Simulation summary

Q: What does r2SCAN meta-GGA give for orthorhombic AsS<sub>4</sub>Y<sub>5</sub> (Immm, no. 71)?
A: The atomic volume is 21.8 Å^3/atom.